Calculated properties

When Ta45C30N25 in the amorphous state (melt-quenched, atoms at rest) is calculated with r2SCAN + Kubo-Greenwood on PBEsol geometries (remark: this method missed its lab check on glasses; the true value may be far higher, owing to localization; some light atoms bonded to each other; a learned potential made the glass), the residual resistivity ρ0 is 307 μΩ cm.
When the reaction H2(g) + Cl* → H* + HCl(g) (exchange with a surface group; the molecule's H atom bonds to the surface group's Cl atom, and the rest of the molecule stays on the surface) at a surface Al atom on otherwise bare AlAs(110) (a neighbouring As bears H, 1.36 nm² cell) is calculated with r2SCAN+rVV10 (remark: the saddle covers only part of the step), the change in activation energy on including ZPE, with the adsorbed state as the initial state is -0.03 eV and the zero-point vibrational contribution to the energy of the activated complex, relative to the separated reactants is 0.04 eV.
When gaseous BHCl2 (name: dichloroborane) is calculated with binary-encounter-Bethe (BEB) theory on Hartree-Fock orbitals with an ωB97M-V threshold (remark: this method missed its lab check), the maximum total electron-impact ionization cross section is 8.22 Å².
We ran rev-vdW-DF2 on r2SCAN+rVV10 geometries on the reaction Hf-O + NH3 → Hf-NH2 + H-O of one molecule with one Hf-O bond in amorphous Hf2Si2O5N2 (at one 2.33 Å bond picked as typical, with the attacked Hf bonded to 5 O and 2 N, and the leaving O to 1 Si and 2 Hf at angles of 87° and 108° to the bond) (remark: not checked against measurements; a learned potential made the glass; other bonds change too; the search is unsure in glasses with a metal) and found that its energy of the unreacted molecule adjacent to the bond vs. the isolated molecule and guest-free glass is 0.45 eV.
When Hf-site Sc paired with Hf-site Ti in ordered Hf0.5Zr0.5O2 in Pc (polar orthorhombic phase, Hf and Zr in alternate (001) planes, charge 0, spin 1/2, about C1 symmetry, nucleus: Hf with 7 O at 2.02 to 2.41 Å, 4.68 Å from the atom with the most spin) is calculated with PBEsol on HSE06 geometries (remark: hardly checked against measurements for such a metal; a lower, rearranged state exists; the isotropic part lacks core polarization), the ¹⁷⁷Hf Fermi contact hyperfine interaction is -0.71 MHz and the ¹⁷⁷Hf anisotropic hyperfine parameter b (A∥ = a + 2b) is 1.02 MHz.
When a Xe atom (bonded to 2 F) of intact adsorbed XeF2 on clean GaN(10-10) (coverage 1.01 per nm²) is calculated with r2SCAN on r2SCAN+rVV10 geometries (remark: at best metastable, as a reacted form is lower), the Q_Bader of Xe (ground state) is 1.06 e.
We ran DD-PBE0 on HSE06 geometries on Zr-site La paired with Zr-site Nb in monoclinic ZrO2 (charge +1, spin 1/2, about C1 symmetry, nucleus: Zr with 7 O at 2.03 to 2.32 Å, 2.23 Å from the atom with the most spin) (remark: a lower, rearranged state exists; the isotropic part is numerically unsure by about 3 MHz; the isotropic part lacks core polarization) and found that its ⁹¹Zr isotropic hyperfine coupling constant is -4.88 MHz.
We ran r2SCAN molecular dynamics on a recoiling Al atom in AlF3 (α-AlF3 structure, bonded to 6 F, 176-atom cell at 0 K, kicked along [1 -0.81 -0.19 0.09], 38° from pointing at a bonded neighbour, on a line that passes 1.0 Å from the F atom 3.4 Å ahead, one trajectory after a recoil of 42.8 eV) and found that its recoil atom kinetic energy after 404.63 fs is 0.08 eV.
When the reaction W(CO)6 → W(CO)5* + CO (neutral ligand's displacement) on hydroxylated monoclinic HfO2(-111), with 2.3 terminal OH and 2.3 bridging OH per nm² (1.31 nm² cell) is calculated with transition-state theory on r2SCAN+rVV10 (remark: not checked against measurements; the barrier may be largely the molecule's release from another site), the log10 of the reaction rate per free site in s⁻¹ from the gas at 1 Torr and 100 °C is -6.1, the log10 of the reaction rate per free site in s⁻¹ from the gas at 1 Torr and 200 °C is -4.8, the log10 of the reaction rate per free site in s⁻¹ from the gas at 1 Torr and 300 °C is -4.0 and the log10 of the reaction rate per free site in s⁻¹ from the gas at 1 Torr and 400 °C is -3.3.
When H2O2(ad) → OOH(ad) + H(ad) on EtCp/Mo(110) (EtCp precoverage 2.3 × 10¹⁴ cm⁻²) (1.75 nm² cell) is calculated with harmonic transition-state theory on r2SCAN+rVV10//rev-vdW-DF2 (remark: the same calculation in rev-vdW-DF2 missed its lab check on clean surfaces' barriers; any barrier to entering the layer is left out; only an estimate, as no saddle converged; may be too fast, as any rise to the separated fragments isn't counted), the log10(reaction probability per collision from the gas) at 300 °C, site blocking by the layer ignored is 0.0.
When AlBr3* dissociation to AlBr2* + Br* on the (110) face of Al-terminated D0₂₃ (ZrAl3-type) ZrAl3 is calculated with RPBE//rev-vdW-DF2 (remark: this method puts whole depositions too far uphill), the energy change of the surface reaction, each species adsorbed on its own is -0.21 eV.
When B-site Ni in BN in F-43m (charge 0, spin 3/2, about Td symmetry, nucleus: Ni with 4 N at 1.79 Å, part of the defect and with the most spin) is calculated with DFT-HSE06 (remark: transition-metal guests' couplings missed their lab check; the orbital term is left out, and may be large), the ⁶¹Ni anisotropic hyperfine interaction constant b (A∥ = a + 2b) is 0.00 MHz.
When atomic boron incorporated interstitially just below the (100)-oriented Ir surface (1.7 B atoms/nm², most stable site 2.15 to 4.3 Å deep) is calculated with rev-vdW-DF2 (remark: the real surface reconstructs, unlike this one), the maximum displacement of the host atoms is 0.23 Å and the host-lattice distortion energy E_dist is 1.04 eV.
We ran DFT-r2SCAN on Mo-for-Si substitution at the (211) twin boundary in C11b WSi2 (substituting for Si 1.9 Å from the boundary plane, one solute atom per 0.85 nm²) (remark: not checked against measurements) and found that its E_seg relative to a substitutional site in bulk WSi2 (negative if bound) is -1.55 eV.
We ran DFT-r2SCAN on vacancy-assisted diffusion of substitutional As on N sites in WC-type TaN (path: the lowest for long-range travel within one plane) (remark: a rival form or path lies close; a doubtful electronic state; not checked against measurements) and found that its lowest eigenvalue of the saddle-point elastic dipole tensor relative to the orientation-averaged ground state (positive for lattice expansion) is 0.0 eV, its intermediate principal value of the saddle-point elastic dipole tensor relative to the orientation-averaged ground state (positive = expansive) is 2.1 eV and its largest principal value of the saddle-point elastic dipole tensor relative to the orientationally averaged ground-state dipole tensor (positive for lattice expansion) is 10.8 eV.
When the first transition state in the aqueous oxidation of the Si-Si bond of SiF-Si at a corner of a ten-atom cage cut from silicon and capped with H, as on a (111) face (a cluster model of silicon) by H2O2 with NH3 (3 further explicit waters, etchant at 1 mol/L, its parts already together, multistep oxidation; at this point: Si-O forms and H transfer) is calculated with ωB97M-V/SMD//B3LYP-D4, the Wiberg index of the scissile Si–Si bond to the leaving group is 0.96, the intrinsic atomic orbital (IAO) charge on the Si center is 0.58 e, the IAO charge on the leaving Si is 0.22 e and the WBI(Si–O, forming) is 0.03.
When a Ga atom (bonded to 4 O; 3.69 Å from the defect) at an O vacancy holding two H (charge +2; as one H on metal and a hydroxyl; the missing O was bonded to 1 In, 1 Ga and 2 Zn; nearest metals Zn at 2.0 Å, Zn at 2.0 Å, In at 2.2 Å, Ga at 2.4 Å and Zn at 3.4 Å) in amorphous phase of In-Ga-Zn-O with 1:1:2 cation stoichiometry is calculated with HSE06 on r2SCAN geometries (remark: such values missed their lab check; a learned potential made the glass), the ⁷¹Ga C_Q is 12.1 MHz.
When Al-site B paired with N-site C in AlN (charge +2, spin 1/2, about Cs symmetry, nucleus: N with 1 B at 1.51 Å and 3 Al at 1.92 to 2.00 Å, 2.57 Å from the atom with the most spin, mean of 2 alike) is calculated with DFT-HSE06, the ¹⁴N HFC principal value Aii (lowest in magnitude) is 4.10 MHz, the ¹⁴N principal hyperfine coupling constant (middle by magnitude) is 4.16 MHz, the largest-magnitude principal value of the ¹⁴N hyperfine tensor is 8.43 MHz and the core spin-polarisation contribution to the ¹⁴N Fermi contact term is -1.22 MHz.
We ran LAK on r2SCAN geometries on an O atom (bonded to 1 In, 1 Ga and 1 Zn; 3.98 Å from the defect) at an O vacancy holding one H (charge -1; as H on metal; the missing O was bonded to 2 In, 1 Ga and 1 Zn; nearest metals Zn at 1.8 Å, Ga at 2.0 Å, In at 2.2 Å, In at 2.6 Å and In at 3.3 Å) in amorphous phase of In-Ga-Zn-O with 3:2:1 cation stoichiometry (remark: such values missed their lab check; a learned potential made the glass; it may ionize in a larger cell; metals trap two of the electrons, and in HSE06 such forms are almost never as stable as charge +1; includes a lasting rearrangement of the glass) and found that its ¹⁷O NMR quadrupolar coupling parameter C_Q is 6.21 MHz.
We ran r2SCAN with half a core hole on the mean spectrum of 8 random O atoms in amorphous phase of In-Ga-Zn-O with 1:3:2 cation stoichiometry (defect-free, quenched sample 6, 1 eV broadening, energy scale calibrated to ZnO's measured peak) (remark: such values missed their lab check; a learned potential made the glass) and found that its X-ray absorption onset E_onset at the O K edge (0.25 Mb criterion) is 532.44 eV, its O K-edge XAS centroid (528–548 eV) is 539.12 eV and its O K-edge absorption peak energy (single peak) is 535.5 eV.
We ran HSE06 on r2SCAN geometries on a Ga atom (bonded to 5 O; 3.61 Å from the defect) at interstitial H (charge +1; as a hydroxyl; nearest metals Ga at 2.4 Å, Zn at 2.5 Å, Ga at 3.1 Å, Ga at 3.2 Å and Ga at 3.3 Å) in amorphous phase of In-Ga-Zn-O with 1:4:1 cation stoichiometry (remark: such values missed their lab check; a learned potential made the glass; includes a lasting rearrangement of the glass) and found that its ⁷¹Ga C_Q is 7.5 MHz.
When Sc-doped InGaZnO4 (R3m, 6.25% of Zn sites, 7.7×10²⁰ cm⁻³) (crystal with Ga and Zn in separate layers, periodic array of neutral dopants, at the undoped r2SCAN lattice, no spin-orbit coupling) is calculated with LAK on r2SCAN geometries (remark: the same calculation in HSE06 missed its lab check), the Fermi level position above the VBM is 3.015 eV, the optical band gap widening is 1.045 eV, the electron optical effective mass is 0.399 m_0 and the intraband plasma frequency is 1.63 eV.
When the reactant complex of the gas-phase ligand exchange MoCl5 + Al(N(CH3)2)3 → Mo(N(CH3)2)Cl4 + Al(N(CH3)2)2Cl (doublet) is calculated with r2SCAN-D4//ωB97X-D3(BJ) (remark: not checked against measurements), the enthalpy change from the free reactants at 298 K is -78.7 kJ/mol.
When AlGaSSe2 monolayer (α-In2Se3 type, Se-Al-S-Ga-Se bottom to top) (the polar form is the one with its fourfold metal below, in the reversed form with its fourfold metal above, on the polar form's lattice) is calculated with HSE06 on r2SCAN+rVV10 geometries (remark: not checked against measurements; the polar form has no barrier to reversal), the theoretical band gap is 2.17 eV.
We ran DFT (LDA) on Ti-doped polar orthorhombic HfO2 (Pca2₁) with Ti on 12.5% of cation sites (clamped to the polar phase's (111) plane at +2% biaxial strain, in its own lowest orientation, one quasi-random Hf28Ti4O64 cell) (remark: not checked against measurements) and found that its short lattice constant of the pseudocubic cell is 4.968 Å, its length of the middle pseudocubic axis is 5.000 Å and its long-axis lattice parameter of the pseudocubic cell is 5.220 Å.
We ran harmonic transition-state theory on optB88-vdW//rev-vdW-DF2 on the reaction CH3CCHCCH3* → CH3CCHCCH2* + H* on Co/Si-terminated CoSi2(110) (remark: the same calculation in rev-vdW-DF2 missed its lab check on barriers) and found that its log10(k1/s⁻¹), forward step, T = 200 °C is 1.8, its log10(k1/s⁻¹), forward step, T = 300 °C is 3.7, its log10(k1/s⁻¹), forward step, T = 400 °C is 5.0 and its common logarithm of the rate constant of the back reaction in s⁻¹ per site, at 300 °C and unit coverages is 6.5.
When a C atom (in C6H16HfN2; bonded to 3 H and N; C-N 1.47 Å) of reacted Hf(NEtMe)4 (split into C6H16HfN2 (on O and Si) and 2 × C3H8N (on Si)) on dehydrated amorphous SiO2 surface exposing strained silicon atoms and bearing 1.4 free OH groups per square nanometer (coverage 0.69 per nm²) is calculated with r2SCAN ΔSCF on r2SCAN+rVV10 geometries (remark: not checked against measurements; one small patch, and a learned potential made the glass; the surface is metastable, as it has a lower form; other products may be lower), the C 1s core-level shift (CLS) vs. C bonded to 3 H and N in gas-phase TEMAH, averaged over 4 such atoms is -0.17 eV, the C 1s ΔEi, initial-state part, relative to C bonded to 3 H and N in gaseous Hf(NEtMe)4, averaged over 4 such atoms is 0.51 eV and the C 1s CLS final-state contribution (ref. C bonded to 3 H and N, gaseous Hf(NEtMe)4, mean over 4 such atoms) is -0.68 eV.
When Si loss from SiC(CH3)(NCH3)2* to give Me-amd* + Si* on the Ni(111) facet (Me-amd: N,N'-dimethylacetamidinate) is calculated with harmonic transition-state theory on rev-vdW-DF2 (remark: this method missed its lab check on barriers; the saddle has no imaginary mode on a rigid slab), the log10(k1/s⁻¹), forward step, T = 200 °C is 12.1, the log10(k1/s⁻¹), forward step, T = 300 °C is 12.2, the log10(k1/s⁻¹), forward step, T = 400 °C is 12.3 and the common logarithm of the rate constant of the back reaction in s⁻¹ per site, at 300 °C and unit coverages is -2.5.
When a surface Si atom (bonded to 2 Si and Ge, and to F of the adsorbate; 3.5 Å below the adsorbate-free surface's top heavy atom) beside reacted F2 (split into 2 × F (on Si)) on Si0.5Ge0.5(100)-(2×1), with one Cl on each dimer atom (coverage 0.82 per nm²) is calculated with r2SCAN+rVV10 (remark: one random arrangement of the alloy; other products may be lower), the min. Si-Si bond distance is 2.34 Å, the maximum Si–Si bond length is 2.35 Å, the d_Si-Ge is 2.39 Å and the d(Si–F_ads) is 1.63 Å.
When interstitial oxygen near the interfaces of a Hf0.5Zr0.5O2/SiO2 bilayer dielectric on Si(001) (1.5 Å into the amorphous SiO2 from interface 2, the first interface of SiO2 with Hf0.5Zr0.5O2, bonded to 1 O + 1 Si at charge 0, bonded to 2 Si at charge -2) is calculated with DFT-HSE06 (remark: one site in one model; the defect moves or rebonds away from this site; not converged with the cell's size; its depth differs with its charge; this method missed its lab check), the effective correlation energy U_eff at charge state -1 is -1.15 eV.
We ran LAK on r2SCAN geometries on an O atom (bonded to 1 Ga and 3 Zn; 3.15 Å from the defect) at interstitial H (charge -1; as H on metal; nearest metals Zn at 1.6 Å, Zn at 2.0 Å, Zn at 2.4 Å, Ga at 2.5 Å and Ga at 2.9 Å) in amorphous Ga-Zn mixed oxide with a molar Ga-to-Zn ratio of 1:2 (remark: such values missed their lab check; a learned potential made the glass; usually not the lowest form at this charge; includes a lasting rearrangement of the glass) and found that its ¹⁷O NMR quadrupolar coupling parameter C_Q is 2.42 MHz.
We ran DFT-r2SCAN on polar orthorhombic (Pca21) Hf0.5Zr0.5O2 with Y on 6.25% of the cation sites and W on 3.12% of the cation sites (stress-free, one quasi-random Zr15Hf14Y2WO64 cell, single domain, axis 1 the long one and 3 along the polarization as counted from fluorite) (remark: not checked against measurements) and found that its stiffness matrix element C11 is 336 GPa, its stiffness matrix element C22 is 384 GPa, its stiffness matrix element C33 is 380 GPa, its stiffness matrix element C23 is 124 GPa, its stiffness matrix element C13 is 99 GPa and its stiffness matrix element C12 is 127 GPa.